bixbyite diindium trioxide (Ia-3), Y_In, charge +1, spin 1/2, on the In site with 6 O at a mean 2.19 Å, about C2 symmetry, nucleus: In with 6 O at 2.12 to 2.26 Å, 2.26 Å from the atom with the most spin, mean of 2 alike by PBEsol on HSE06 geometries (remark: the isotropic part lacks core polarization) => isotropic ¹¹⁵In hyperfine coupling a -44.8 MHz, axial ¹¹⁵In hyperfine coupling b (A∥ = a + 2b) -1.11 MHz
InGaZnO4 (indium gallium zinc oxide) (P2/m), (N_O–V_O) defect complex, Ga and Zn ordered in rows, charge 0, spin 1/2, on the O site with 2 Ga and 2 Zn at a mean 1.99 Å and the O site with 2 Ga and 2 Zn at a mean 2.03 Å, about C1 symmetry, nucleus: In with 6 O at 2.14 to 2.22 Å, 3.6 Å from the atom with the most spin by PBEsol on HSE06 geometries (remark: this charge is never the stable one; the isotropic part lacks core polarization) => isotropic ¹¹⁵In hyperfine coupling a 106 MHz, axial ¹¹⁵In hyperfine coupling b (A∥ = a + 2b) 1.72 MHz